optPBE-vdW gives the (100) surface of ScRuNiSi2 (space group I-4m2) (9.6 Å film) (remark: doubtful: it includes the strain energy of another functional's geometry) a surface energy of 2.1 J m-2. GGA-PBEsol gives the (100) surface of O'3-NaNiO2 (space group C2/m) (10.0 Å film) a surface energy of 1.0 J m-2. MS1 gives the (100) surface of Hf4TiN5 (space group I4/m) (3.5 Å film) (remark: doubtful: it includes the strain energy of another functional's geometry) a surface energy of 1.9 J m-2. r2SCAN+rVV10 predicts that the (010) surface of LaCoN3 (space group C2/m) (4.0 Å film) has a surface energy of 0.9 J m-2. GGA-PBEsol predicts that AuBaGa2(11-20) surface (space group R-3m) (film thickness 4.4 Å) has a surface energy of 0.8 J m-2. optB88-vdW gives GaHf6P2(10-10) surface (space group P-62m) (film thickness 6.2 Å) (remark: doubtful: it includes the strain energy of another functional's geometry) a surface energy of 2.0 J m-2. GGA-PBEsol predicts that Au2IrMg3(110) surface (space group P4/mmm) (film thickness 6.6 Å) has a surface energy of 1.3 J m-2. r²SCAN gives Al2Cu8Ga(100) surface (space group P-1) (film thickness 3.5 Å) a surface energy of 1.7 J m-2. r²SCAN predicts that BiGa2In6(010) surface (space group C2/m) (film thickness 9.4 Å) (remark: doubtful: it includes the strain energy of another functional's geometry) has a surface energy of 0.3 J m-2. HSE gives Cd4HgS4Te(100) surface (space group Imm2) (film thickness 6.4 Å) a surface energy of 0.3 J m-2. GGA-PBEsol gives the (11-20) surface of YbZn2As2 (space group P-3m1) (4.1 Å film) a surface energy of 0.8 J m-2. r2SCAN+D3(BJ) gives O4TaV(001) surface (space group P2_1/c) (film thickness 7.5 Å) (remark: doubtful: it includes the strain energy of another functional's geometry) a surface energy of 1.8 J m-2. HSE predicts that CrV8(100) surface (space group I4/mmm) (film thickness 13.3 Å) (remark: doubtful: it includes the strain energy of another functional's geometry) has a surface energy of 2.5 J m-2. SevenNet-0 (machine-learned potential) gives the (110) surface of Sc4RuPd3 (space group P4/mmm) (4.5 Å film) a surface energy of 1.1 J m-2. r2SCAN+SOC gives GePdZr(010) surface (space group P2_1/m) (film thickness 5.9 Å) (remark: doubtful: it includes the strain energy of another functional's geometry) a surface energy of 2.1 J m-2. LDA predicts that the (11-20) surface of Ge5Si4C (space group R3m) (7.6 Å film) (remark: doubtful: it includes the strain energy of another functional's geometry) has a surface energy of 1.0 J m-2. SevenNet-0 (machine-learned potential) predicts that the (110) surface of Au8Ag3In2 (space group Cmmm) (21.0 Å film) has a surface energy of 0.6 J m-2. HSE gives Pt3Zn2(10-11) surface (space group R-3m) (film thickness 9.7 Å) (remark: doubtful: it includes the strain energy of another functional's geometry) a surface energy of 1.7 J m-2. MACE-MPA-0 (machine-learned potential) gives GeTi(001) surface (space group Cmcm) (film thickness 16.5 Å) a surface energy of 1.6 J m-2. HSE predicts that AlLiMoOs(110) surface (space group F-43m) (film thickness 8.5 Å) (remark: doubtful: it includes the strain energy of another functional's geometry) has a surface energy of 2.6 J m-2. LDA gives HfPtSr(100) surface (space group P4/nmm) (film thickness 4.7 Å) (remark: doubtful: it includes the strain energy of another functional's geometry) a surface energy of 1.3 J m-2. HSE gives zirconium disulphide(001) surface (space group Fd-3m) (film thickness 7.7 Å) a surface energy of 0.5 J m-2. HSE predicts that CrLa2O6(001) surface (space group C2/c) (film thickness 16.0 Å) has a surface energy of 0.6 J m-2. r²SCAN gives Ag4Ca5Pd(110) surface (space group P4/mmm) (film thickness 5.1 Å) a surface energy of 0.6 J m-2.